According to OFR2, BaPbUCoO6 (space group F-43m) (remark: doubtful: the cell and its end members may not have kept one structure) has an enthalpy of mixing ΔH_mix from the Fm-3m end members Ba2UCoO6 and Pb2UCoO6 of -2.462 meV/atom.